Simulation summary

HSE06+BSE run on aluminum nitride (AlN) [#160], pressurized to 2.5 GPa finished: refractive index at 589 nm with excitons = 2.167; vs measured: AlN (phase not stated) at ambient pressure: refractive index = 2.2 (visible light)
HSE06+BSE run on Nb2ScLuO8 [#119], in the unit cell of LuScV2O8 finished: refractive index at 589 nm with excitons = 2.165